Calculated properties

Crystal  Space group  System  Method  Remark  Result
α-cristobalite SiO₂(101) surface with 4.9 single silanol groups per nm²  -  band of the Ru-N stretch of NH2 bonded to N and Ru (mixed with the skeletal bend at NH bonded to N and Ru; one mode per cell) at the reacting site after the step O-Ru(EtCp)* + N2H4 → O-Ru(NHNH2)* + EtCpH (earlier: Ru(EtCp)(dmpd) binds at O-H and loses dmpd as Hdmpd; dmpd = 2,4-dimethylpentadienyl), cell area 1.6 nm²  r2SCAN+rVV10  the product may have lower forms; less sure, as it couples to atoms that were held  contribution of the assigned motion to the band 63 %
short-circuited TiN(111)/Pca2_1-Hf₀.₅Zr₀.₅O₂(001)/TiN(111) heterostructure with each electrode terminated by its Ti plane  -  8 cation planes thick, ordered alloy, rock-salt TiN strained to fit the film, single domain, polarization counted from cubic fluorite, with Ga in place of all the outermost cations and 1/2 O removed for each outermost cation at its top interface  r2SCAN+rVV10  not checked against measurements; an interface reacted  difference in electron barrier height averaged over both contacts (upward minus downward polarisation) 0.03 eV; up-polarity energy with respect to down polarity -0.89 J m-2; top-electrode voltage that equalises the energies of the two polarisation states (to first order) 0.96 V
amorphous SiCN:H dielectric whose H atomic fraction is 21% (represented by Si₄₆N₃₂C₂₆H₂₈)  -  reaction Si-H + HBr → Si-Br + H2 of one molecule with one Si-H bond, average of 3 typical bonds  r2SCAN+rVV10  barely checked against measurements; the glass is a bond-switching model; this glass's gap and easiest reactions may be those of defects; probably about 0.2 eV too low, to judge by coupled cluster on molecules; many such bonds gave no path  E_TS (vs. free gas + empty glass) 1.27 eV; activation barrier ΔE‡ referenced to the molecule's most stable precursor state at the bond 0.65 eV
hydroxylated wurtzite-phase ZnO(10-10) carrying 3.0 terminal and 3.0 bridging OH with 3.0 co-adsorbed H₂O per nm²  -  C atom (in C2H3O2; bonded to 2 O and C) of reacted acetic acid (split into C2H3O2 (on Zn) and H (on O)), adsorbed at an areal density of 0.75/nm²  r2SCAN ΔSCF on r2SCAN+rVV10 geometries  not checked against measurements; other products may be lower; less sure, as electrons probably drifted into a level that the hole pulls down  chemical shift ΔE_b of the carbon 1s binding energy relative to carbon bonded to 2 oxygen atoms and to carbon in AcOH vapour -2.04 eV; final-state contribution to the C 1s core-level shift relative to C bonded to 2 O and C in gas-phase AcOH -1.89 eV
vacancy on an O site with H incorporated, near the interface of Al₂O₃ on In₀.₅Ga₀.₅As(001) with As termination  -  1.8 Å into amorphous Al₂O₃ from interface 1, the upper As-terminated In₀.₅Ga₀.₅As(001) face against Al₂O₃  r²SCAN  one site in one model; not checked against measurements  E_bind(H) referenced to H interstitial 5.0 Å deep in a-Al₂O₃, E_F = E_V of In₀.₅Ga₀.₅As, positive for binding 0.83 eV; H passivation (binding) energy vs. interstitial H at 5.0 Å depth in amorphous Al₂O₃, E_F − E_V = E_g/2 in In₀.₅Ga₀.₅As, positive if bound 0.64 eV; H binding energy (positive if bound) relative to interstitial H 5.0 Å into amorphous Al₂O₃, Fermi level at the CBM of In₀.₅Ga₀.₅As 0.45 eV
gas-phase dissociative ionization e⁻ + CrO2H(NMe2) → Cr(O)H(NMe2) + O⁺ + 2 e⁻  -  -  B2GP-PLYP-D3(BJ)//ωB97X-D3(BJ)  not checked against measurements; the double hybrid and the other functionals disagree; spin-contaminated  thermochemical threshold at 0 K 20.45 eV
M-phase (P21/c) HfO₂ (-111) film with 3 layers of metal ions and vacuum on both sides  -  after adsorption of 4 H₂O per 44 Å² on each of the two surfaces  r2SCAN+rVV10  not checked against measurements  average bond length of 3-fold coordinated surface O 2.12 Å; mean Bader charge q_B of μ_3-O at the surface -1.32 e; average bond length of 4-fold coordinated surface O 2.18 Å; mean Bader charge q_B of μ_4-O at the surface -1.35 e; ⟨d_M–OH⟩ for 1-coordinate surface OH 2.15 Å; average Bader charge on surface OH species coordinated to 1 metal atom -0.69 e
Co  Fm-3m, cubic  helium diffusing interstitially, FM  PBEsol + harmonic transition-state theory on rescaled RPBE geometries and vibrations  not checked against measurements; most of the impurity would be trapped at vacancies, so a measured diffusivity would be lower  log₁₀ D (D in m²/s) at 100 °C -8.7; log₁₀ D (D in m²/s) at 400 °C -7.6; log₁₀ D (D in m²/s) at 800 °C -7.2; diffusion E_a (local Arrhenius slope, 400 °C) 0.18 eV; log10 of the diffusion pre-exponential factor D_0 (m²/s) at 400 °C -6.3
zircon-type HfSiO₄  -  (P(Si)–Ti(Hf)) defect complex, charge 0, spin 1/2, about C2v symmetry, nucleus: Si with 4 O at 1.63 Å, 3.5 Å from the atom with the most spin, mean of 2 alike  PBEsol on HSE06 geometries  -  net unpaired spin inside the atomic Voronoi polyhedron 0.002 electrons
amorphous indium-gallium oxide (1:2 In:Ga)  -  O atom (bonded to 1 In and 2 Ga at 1.83 to 2.14 Å) (the higher in coupling of 2 such), no defects, quench #8  HSE06 on r2SCAN geometries  such values missed their lab check; a learned potential made the glass  nuclear quadrupole coupling constant C_Q of ¹⁷O 6.08 MHz
amorphous InGaZnO₄ with 6.9 × 10¹⁴ OH groups/cm²  -  reaction O-SiMe2(NMe2)* + H2O → O-SiMe2(OH)* + HNMe2 (co-reactant's ligand exchange; following O-H* + SiMe2(NMe2)2 → O-SiMe2(NMe2)* + HNMe2; the grafted Si is bonded to one O of the surface), 1.16 nm² supercell  RPBE//r2SCAN+rVV10  not checked against measurements; includes a rearrangement after desorption; one patch of a glass that a learned potential made; the by-product is still bonded  desorption energy of the gas-phase product -1.49 eV
amorphous Ga₂O₃  -  Ga atom (bonded to 5 O; 3.07 Å from the defect) at an O vacancy with one H 3.0 Å away (charge -1; as H on metal; the missing O was bonded to 3 Ga; the metals nearest to the vacant site are Ga at 1.0 Å, Ga at 1.8 Å, Ga at 2.5 Å, Ga at 3.0 Å and Ga at 3.2 Å)  LAK on r2SCAN geometries  such values missed their lab check; a learned potential made the glass; metals trap two of the electrons; includes a lasting rearrangement of the glass  ⁷¹Ga NMR quadrupolar coupling parameter C_Q -11.8 MHz
the reaction Ru(Me-amd)2(CO)2* → Ru(CH3NC(CH3)NCH2)(Me-amd)(CO)2* + H* on Ru(0001) precovered with 7.5 O per nm²  -  1.59 nm² cell, Me-amd: N,N'-dimethylacetamidinate  RPBE//rev-vdW-DF2  the clean surface was searched harder than the layer  transition-state destabilisation relative to the clean surface, both energies referenced to the gas (positive = less stable) 1.75 eV
the reaction SiCl3I* → SiCl3* + I* on NiSi(010)  -  -  non-spin-polarized r2SCAN+rVV10//rev-vdW-DF2  the same calculation in rev-vdW-DF2 missed its lab check; these minima needn't be the lowest  forward reaction barrier relative to the local minimum directly before the TS 0.317 eV; E_a,rev from the local minimum directly following the TS 1.826 eV
adsorbate-free W(110)  -  N atom (in C4H12N2Ti; bonded to 2 C and Ti) of the adsorbed product of the step Ti(NMe2)3* → Ti(NMe2)2* + NMe2* (earlier: Ti(NMe2)4 dissociates at its bond to NMe2), adsorbed at an areal density of 0.88/nm²  PBEsol ΔSCF on r2SCAN+rVV10 geometries  its lab check passed, but had no case like this; the product may have lower forms; the hole is probably overscreened in this small cell  N 1s core-level binding energy relative to E_F (calibrated against one experimental peak) 397.93 eV
SiHCl₃* on NbSi₂(10-12) (Si-terminated) with 16.9 Nb per nm² pre-adsorbed  -  surface cell area 1.53 nm²  RPBE//rev-vdW-DF2  the same calculation in rev-vdW-DF2 missed its lab check on clean surfaces; the surface itself rearranges; the layer rearranges into a lower form than its reference; an adsorbed state may be short-lived; it may split as it lands; the layer is metastable  adsorption energy ΔE_ads (exothermic negative) -0.19 eV
amorphous In-Ga oxide (In:Ga = 1:5)  -  O atom (bonded to 3 Ga; 3.40 Å from the defect) at interstitial H (charge +1; as a hydroxyl; nearest metals Ga at 2.3 Å, Ga at 2.5 Å, Ga at 2.7 Å, In at 2.9 Å and In at 3.1 Å)  LAK on r2SCAN geometries  such values missed their lab check; a learned potential made the glass  nuclear quadrupole coupling constant C_Q of ¹⁷O 6.04 MHz
amorphous SiO₂ on an amorphous InGaZnO₄ substrate  -  Ga atom (bonded to 3 O at 1.86 to 1.91 Å and 1 N at 1.87 Å; bonded to the added N; 2.6 Å into the amorphous InGaZnO4 from the interface) at an O vacancy with added N (charge -1; 1.3 Å into the amorphous InGaZnO4 from the interface) in a stack  r2SCAN ΔSCF on HSE06 geometries  atoms' shifts narrowly missed their lab check; one small model of the interface  Ga 2p binding energy shift with respect to the same atom without the defect -0.61 eV
ZnO (hexagonal, P63mc) with 6.25% V occupancy on the Zn site (2.6×10²¹ cm⁻³)  -  periodic charge-neutral doping, pristine r2SCAN lattice constants, SOC not included  r²SCAN  the same calculation in HSE06 missed its lab check  calculated bandgap shift upon doping, measured between the host-like band edges 0.031 eV
Si–N bond cleavage in the silicon oxynitride cluster model Si(OSiH₃)(NH₂)₂-NHSiH₃ by H₂PO₄⁻ in aqueous solution  -  3 additional explicit water molecules, 1 M etchant, associative mechanism  PBE0-D3(BJ)/SMD//B3LYP-D4  this method missed its lab check; ωB97M-V's Si-N barriers are far below those from measured etch rates  Gibbs free energy barrier at 25 °C (largest rise from the reactants or any preceding minimum) 34.7 kJ mol⁻¹; log10 of the Eyring rate constant per bond (s⁻¹) at 25 °C and 1 M etchant 6.7
PbZrO3  Pbam  S on O's site, on the 4f site with 2 Zr neighbours at a mean 2.05 Å  HSE06  a lower state may be missing; a further charge may be stable  most positive stable charge 6 e
hydroxylated α-Al2O3(0001), with 15.3 bridging OH per nm²  -  those unreacted O-H bonds that were held in place (16 per cell) around the step O-H* + RuCp2 → O-Ru(C5H5)* + CpH, 1.4 nm² cell  finite-field PBEsol  not checked against measurements; each bond is taken as a local mode  total IR absorption intensity of these bonds' stretches in the step's initial state (E-field along the surface normal) 96 km/mol
SiH2Cl2 adsorbed on Si-terminated Mo3Si(110) precovered with 14.8 F per nm²  -  1.35 nm² cell  r2SCAN+rVV10//rev-vdW-DF2  the same calculation in rev-vdW-DF2 missed its lab check on clean surfaces; the surface itself rearranges; the layer rearranges into a lower form than its reference; it may split as it lands; an adsorbed state may be short-lived; may include a further rebuilding of the surface; it binds differently on the clean surface  coverage-induced change in adsorption energy from the clean surface (positive if weaker) 1.32 eV
reaction Ti(CH3)2(NH3)Cp2* → Ti(CH3)2Cp2* + NH3* on N/Ti-terminated TiN(100)  -  -  RPBE//rev-vdW-DF2  -  forward activation barrier from the adsorbed reactant 0.52 eV
reaction Ru(C6H6)(chd)* → Ru(chd)* + C6H6* on Al-terminated RuAl(100) precovered with 16.1 H per nm²  -  1.61 nm² cell, chd: 1,3-cyclohexadiene  r2SCAN+rVV10//rev-vdW-DF2  the same calculation in rev-vdW-DF2 missed its lab check on clean surfaces' barriers; any barrier to entering the layer is left out; DFT didn't follow the whole path  E_TS relative to the gas-phase reactant -0.72 eV
adsorbed CF₂ on bare Ni(100)  -  coverage 1.04 per nm², reacted: split into CF (on Ni) and F (on Ni), 1 C-F bond opened  vdW-DF2  the same calculation in r2SCAN+rVV10 missed its lab check; other products may be lower  adsorption energy of the reacted state relative to the gas-phase molecule (negative if exothermic) -3.48 eV
pristine Al(111) surface  -  reaction SiH4 → SiH3* + H* (dissociative adsorption), 1.10 nm² surface cell  transition-state theory on r2SCAN+rVV10  this method missed its lab check on barriers; a barrierless path may exist; a higher saddle may lie on the way  log10 of the reaction rate per free site in s⁻¹ from the gas at 1 Torr and 100 °C -3.3; log10 of the reaction rate per free site in s⁻¹ from the gas at 1 Torr and 200 °C -1.9; log10 of the reaction rate per free site in s⁻¹ from the gas at 1 Torr and 300 °C -1.0; log10 of the reaction rate per free site in s⁻¹ from the gas at 1 Torr and 400 °C -0.3; log10 k (s⁻¹) for barrier crossing from the adsorbed state, 100 °C 2.7; log10 k (s⁻¹) for barrier crossing from the adsorbed state, 200 °C 4.5
wurtzite GaN co-doped with Mg (25% of cation sites) and W (8.33% of cation sites)  -  fully relaxed, single Ga₃₂Mg₁₂W₄N₄₈ SQS  HSE06 on r2SCAN+rVV10 geometries  this method missed its lab check  calculated energy gap (counting any defect levels) 1.55 eV
ScF3(100) at its fivefold site  -  reaction Sc(acnac)3* → Sc vacancy + Sc(acnac)3(g) (acnac = 4-iminopent-2-en-2-olate) at a top Sc atom (originally bonded to 5 F), 1.62 nm² cell  RPBE//r2SCAN+rVV10  not checked against measurements; a state may be metastable; crowded by its periodic images; includes a rearrangement of the surface; the vacancy's form may be peculiar to r2SCAN+rVV10  desorption energy (E_des) of the etch product 0.52 eV
Os1 Si1  Pm-3m, cubic  unsupported (100) film with a thickness of 1.91 nm, made, 13 atomic planes thick, silicon outermost on each side  PBEsol on rescaled r2SCAN geometries  functionals differ widely on its moments  largest local magnetic moment on any atom 0.00 μ_B
surface reaction CH₃CHCH₂NCH₃* → CH₃CHCHNCH₃* + H* over θ-CuAl₂(101) (Al/Cu termination)  -  -  harmonic transition-state theory on r2SCAN+rVV10//rev-vdW-DF2  the same calculation in rev-vdW-DF2 missed its lab check on barriers; the surface itself rearranges  decadic logarithm of the forward rate coefficient in s⁻¹ at 200 °C 1.8; decadic logarithm of the forward rate coefficient in s⁻¹ at 300 °C 3.9; decadic logarithm of the forward rate coefficient in s⁻¹ at 400 °C 5.4
N₂O(a) → N₂(a) + O(a) on the Mo(110) surface with a preadsorbed oxygen density of 10.7 atoms/nm²  -  surface cell area 1.12 nm²  optB88-vdW//rev-vdW-DF2  the same calculation in rev-vdW-DF2 missed its lab check on clean surfaces' barriers; the layer has a lower arrangement that the search missed; the layer rearranges into a higher form than its reference, and a lower one may exist  reverse activation energy relative to the separately adsorbed products 3.26 eV; E_TS relative to the gas-phase reactant -1.52 eV